## CaAgAs [P63/mmc, hexagonal]
SevenNet-0 (machine-learned potential) results
C44: 19.92 GPa

## TiSeTe, two-dimensional (2D) nanosheet
r²SCAN results
E_vac − E_CBM: 5.28 eV

## Ge2SbGaTe5 [P3m1, trigonal], (0001) in-plane biaxial strain of -1.2%
rev-vdW-DF2 results
average volume per atom: 28.1 Å³ per atom

## ordered Si0.5Ge0.5 [Pm, monoclinic]
SevenNet-l3i5 (machine-learned potential) results
average volume per atom: 21.9 Å³ per atom

## barium antimonate (BaSb2O6) [P-31m, trigonal], biaxially strained by +2.4% in the (0001) plane, cell otherwise fixed
r²SCAN results
lowest zone-center optical phonon frequency (negative if imaginary): 81.89 cm^-1

## GaAl3P2As2 [Pm]
GFN1-xTB (tight binding) results
average volume per atom: 21.8 Å³ per atom

## CuAu-I ordered InGaAs2 [P-4m2], -0.75% biaxial strain in the (001) plane
PBE+D3(BJ) results
strain energy per atom: 1.598 meV/atom
average in-plane stress (tensile positive): -0.668 GPa

## hcp Mg [P63/mmc]
SCAN results
DOS near EF (about ±0.2 eV): 0.393 states/eV per atom

## SnSi2O6 [C222, orthorhombic]
LDA+U results
calculated smallest valence-to-conduction band gap at the same k-point: 3.211 eV

## B2NSb [P3m1, trigonal]
PBEsol results
remark: doubtful: it includes the strain energy of another functional's geometry
ΔEf: 0.71 eV per atom

## NaPSe2 [C2/m, monoclinic]
PBE results
remark: doubtful
CBM effective mass: 0.52 m_0

## ordered Cd0.2Zn0.8Se [I-4m2, tetragonal], (001) in-plane biaxial strain of +2.4%
PET-MAD-S 1.6 (machine-learned potential) results
average volume per atom: 24.3 Å³ per atom

## B1 cesium fluoride
PBEsol results
density ρ: 4.777 g/cm³
⟨dNN⟩: 2.978 Å
cell length a: 5.955 Å
average of the 6 shortest interatomic distances from the Cs site: 2.978 Å
experimental value: density = 4.65 g/cm³, a = 6.008 Å

## ordered W0.875Mo0.125 [C2/m, monoclinic], biaxially strained by +2.4% in the (001) plane, cell otherwise fixed
AM05 results
DOS near EF (about ±0.2 eV): 0.497 states/eV per atom

## Mg3Cd [Pm-3m]
PBE+U results
DOS near EF (about ±0.2 eV): 0.433 states/eV per atom
average vF: 10.63 10⁵ m/s
Hill-averaged shear modulus GH: 15.33 GPa
Young's modulus E in the Hill approximation: 40.68 GPa
C11: 52.85 GPa
C12: 32.29 GPa

## Bi2Se2Te [I-4m2, tetragonal]
RPBE results
ΔEf: -0.11 eV per atom
experimental value: Bi2Se2Te (R-3m): formation enthalpy = -128 kJ/mol

## PbSnSTe [P4/mmm]
optB88-vdW results
bulk modulus B0: 43 GPa

## MoWSe4 [P-6m2], at 1.5 GPa
rev-vdW-DF2 results
average volume per atom: 19.9 Å³ per atom

## Gd2GaAlO6 [Cm, monoclinic]
PBEsol results
average volume per atom: 13.2 Å³ per atom

## Mo2SSe2Te [P3m1, trigonal], (0001) in-plane biaxial strain of +0.5%
PBE+D3(BJ) results
cell length a: 3.315 Å
c-axis lattice parameter: 12.76 Å
density ρ: 6.967 g/cm³
⟨dNN⟩: 2.525 Å
minimum distance from Te to its nearest neighbors: 2.710 Å
largest Te–ligand distance in the first coordination shell: 2.710 Å

## In2Ga2SeTe3 [Fmm2, orthorhombic]
SevenNet-l3i5 (machine-learned potential) results
remark: without LO-TO splitting
ω_max(Γ): 227 cm^-1

## zirconium germanate (ZrGeO4) [Pmn21, orthorhombic]
PBE results
CBM effective mass: 0.38 m_0

## actinium nitride (AcN) [P63mc, hexagonal]
r²SCAN results
C33: 79.61 GPa
C44: 30.17 GPa
Hill-averaged Poisson ratio: 0.396
longitudinal sound velocity vl (polycrystalline): 3.602 km s⁻¹
polycrystalline transverse sound velocity: 1.496 km s⁻¹
Debye temperature from elastic constants: 172.5 K

## CsCl-type ScPt
LDA results
remark: doubtful
DOS near EF (about ±0.2 eV): 0.582 states/eV per atom
average vF: 7.683 10⁵ m/s

## InFeO3 [Pm-3m, cubic]
PBE results
ΔEf: -1.00 eV per atom

## NbMo2N3 [P63/mmc, hexagonal]
PET-MAD-S 1.6 (machine-learned potential) results
lowest zone-center optical phonon frequency (negative if imaginary): 89.00 cm^-1

## perovskite barium stannate
PBEsol results
bulk modulus B0: 142 GPa
experimental value: bulk modulus = 145.87 GPa (cubic, ceramic, 298 K, about 95% dense, derived from measured E and G)

## HfPtS2Se2 [P3m1, trigonal], uniaxial [1-100] strain of +2%
r2SCAN+D3(BJ) results
cell length a: 3.698 Å
c-axis lattice parameter: 23.08 Å
density ρ: 7.326 g/cm³
⟨dNN⟩: 2.508 Å
minimum distance from S to its nearest neighbors: 2.425 Å
largest S–ligand distance in the first coordination shell: 2.549 Å

## SnGeSe4 [P-3m1]
r2SCAN+D3(BJ) results
calculated smallest valence-to-conduction band gap at the same k-point: 0.684 eV

## Nb3MoO6 [R3, rhombohedral]
r²SCAN results
calculated band gap Eg: 0.00 eV

## Ru4CSi3 [R3, rhombohedral]
PBE results
remark: doubtful: it includes the strain energy of another functional's geometry
ΔEf: -0.18 eV per atom

## TiSi2O6 [C222, orthorhombic], (100) in-plane biaxial strain of +2.4%
HSE06 results
calculated band gap Eg: 5.82 eV